DFT results

Q: What does TASK give for Al2SiS in I-42d?
A: The electron effective mass m* is 0.33 m₀.

Q: What does DFT (PBEsol) give for Pd5Sn in C2 (fixed Ag5Sn cell)?
A: The N(E) within ~0.2 eV of E_F is 0.805 states/eV per atom.

Task: estimate the r2SCAN+SOC result for Zr2CN in P3m1.
Answer: volume 12.6 Å3/atom

Task: estimate the DFT (PBEsol) result for MgAu5Al in P4/mmm.
Answer: ΔE_f -0.37 eV atom⁻¹

Task: estimate the HSE06 hybrid DFT result for SnGeSeTe in P2_1/m (uniaxially strained by +2% along [010], zero transverse strain) (remark: doubtful: the step to a band edge, which was taken from another method's bands, may not hold here).
Answer: calculated E_g (direct) 0.906 eV

Task: estimate the r2SCAN meta-GGA result for B2NP in P-4m2 ((001) in-plane biaxial strain of +1%).
Answer: energy difference ΔE with respect to the unstrained lattice 2.587 meV per atom and average of the two in-plane principal stresses (tension taken as positive) 4.991 GPa

Q: What does HISS give for Y2Sc2Si2N in I4/mmm?
A: The N(E) within ~0.2 eV of E_F is 0.515 states/eV per atom.

Q: What does DFT (PBEsol) give for Ba3BiO in Pm-3m?
A: The volume is 30.9 Å3/atom.

Task: estimate the r2SCAN meta-GGA result for GdGa3O6 in C2/m.
Answer: volume 12.5 Å3/atom

Q: What does DFT-LDA give for V6RhPd in Pm-3?
A: The calculated electronic band gap is 0.00 eV.

Q: What does r2SCAN meta-GGA give for Ba2Au in P-3m1?
A: The wavenumber of the lowest-lying optical phonon at the Brillouin zone centre (negative if imaginary) is 57.90 cm-1, the phonon-induced electrical resistivity parallel to the basal plane at 300 K is 37.75 uOhm cm, the phonon-limited resistivity along the c axis at 300 K is 31.42 uOhm cm, the λ_ep is 0.309 and the conduction-electron mean free path at 300 K is 7.917 nm.

Q: What does r2SCAN+rVV10 give for 2H-tungsten telluride ((0001) in-plane biaxial strain of +0.8%) (remark: without LO-TO splitting)?
A: The top zone-centre optical mode is 246 cm-1.